Simulation summary

compound  symmetry  functional  shear modulus [GPa]  Young's modulus [GPa]
HfRbNOF$_{6}$  P3m1, #156  r2SCAN+rVV10  9  25
MgNa$_{3}$As  P4/nmm, #129  r2SCAN meta-GGA  10  25
ZnPt$_{4}$Sc$_{3}$  P4/mmm, #123  r2SCAN meta-GGA  53  143
beryllium sulfide  P4$_{2}$/mnm, #136  r2SCAN+rVV10  48  122
TiNi$_{6}$O$_{8}$  Fm-3m, #225  r2SCAN+U+rVV10  93  239
TiP-type hafnium phosphide  -  r2SCAN meta-GGA  90  226
GaIn$_{3}$N$_{4}$  I-42m, #121  r2SCAN meta-GGA  66  172
calcium metaborate(I)  -  r2SCAN+rVV10  43  111
Cs$_{3}$Ca$_{2}$Mo$_{2}$O$_{12}$As  C2/c, #15  r2SCAN meta-GGA  23  59
SrMg3Ga2  P6/mmm  r2SCAN meta-GGA  28  68
Na5LiB6O12  C2  r2SCAN meta-GGA  22  59
ZnMg$_{23}$Sr$_{6}$  Fm-3m, #225  r2SCAN meta-GGA  19  47